Formula; Space group; System; Method; Formation energy E_f [eV]
Al3 Ba2 Pd2; No. 12; neutral missing Pd atom, palladium-rich environment; r2SCAN; 2.5
BiSbS3; Pnma; neutral Bi vacancy, Bi-rich; r2SCAN+rVV10; 2.9